First-principles data

At the PBEsol level, anatase TiO2 in I41/amd (at 4 GPa) shows a minimum optical phonon frequency ω_min at the Γ point (imaginary modes negative) of 149.6 1/cm, a relative permittivity εr (electronic contribution, averaged over directions) of 6.707, a n_avg (long-wavelength limit, mean over directions) of 2.590 and a linear birefringence (e-ray index minus o-ray index) of -0.125. Experimentally, TiO2 (anatase, I41/amd) at ambient pressure has an electronic permittivity of 6.25 (single crystal, from square of refractive index), a refractive index of 2.6 (at 589 nm, natural mineral) and a size of the birefringence of 0.07 (single crystal, at 589 nm).

At the GFN1-xTB (tight binding) level, hcp Ag in P63/mmc (-1.2% biaxial strain in the (0001) plane) shows a minimum optical phonon frequency ω_min at the Γ point (imaginary modes negative) of 60.49 1/cm.

According to PET-OMAD-S+D3(BJ) (machine-learned potential), MgC2 in C2/c has a minimum optical phonon frequency ω_min at the Γ point (imaginary modes negative) of 90.32 1/cm.

At the SevenNet-l3i5 (machine-learned potential) level, MoOSe in P2_13 shows a minimum optical phonon frequency ω_min at the Γ point (imaginary modes negative) of -363.0 1/cm.

According to PET-OMat-S (machine-learned potential), V4C3N in Pm-3m has a minimum optical phonon frequency ω_min at the Γ point (imaginary modes negative) of 125.6 1/cm.

At the MACE-MPA-0 (machine-learned potential) level, PbRb6O5 in I4mm shows a minimum optical phonon frequency ω_min at the Γ point (imaginary modes negative) of 30.20 1/cm.

At the SevenNet-0 (machine-learned potential) level, Ni2Zr3PdSi3 in P3m1 shows a minimum optical phonon frequency ω_min at the Γ point (imaginary modes negative) of 62.12 1/cm.

According to MACE-MPA-0 (machine-learned potential), HfSc2BaO6 in P4/mmm has a minimum optical phonon frequency ω_min at the Γ point (imaginary modes negative) of -252.0 1/cm.

According to MACE-MPA-0 (machine-learned potential), WSnO5 in Pmn2_1 has a minimum optical phonon frequency ω_min at the Γ point (imaginary modes negative) of 31.04 1/cm.

At the r2SCAN level, LaBa2SbO6 in R-3 ((0001) biaxial strain, ε = +2%) shows a minimum optical phonon frequency ω_min at the Γ point (imaginary modes negative) of 70.24 1/cm.

According to SevenNet-0 (machine-learned potential), CsKH6HfO6 in R3 has a minimum optical phonon frequency ω_min at the Γ point (imaginary modes negative) of 52.46 1/cm.

According to rVV10, BN in P6_3/mmc has a minimum optical phonon frequency ω_min at the Γ point (imaginary modes negative) of 36.08 1/cm.

According to PBE, PtK2Br4 in P4/mmm ((001) biaxial strain, ε = +1.6%) has a minimum optical phonon frequency ω_min at the Γ point (imaginary modes negative) of 41.44 1/cm.

According to PET-OMAD-S (machine-learned potential), InSc2Y3P6 in P3m1 has a minimum optical phonon frequency ω_min at the Γ point (imaginary modes negative) of 54.91 1/cm.

At the MACE-MPA-0 (machine-learned potential) level, K3SbO4 in I-43m shows a minimum optical phonon frequency ω_min at the Γ point (imaginary modes negative) of -59.57 1/cm.

According to PET-OMAD-S (machine-learned potential), Al2In3ScN6 in Cm has a minimum optical phonon frequency ω_min at the Γ point (imaginary modes negative) of 90.05 1/cm.